[r2SCAN+rVV10] BaLaO2Cl (P4mm): mean Ba Bader volume = 26.1 Å^3, mean La Bader volume = 23.0 Å^3, mean O Bader volume = 17.4 Å^3, mean Cl Bader volume = 36.8 Å^3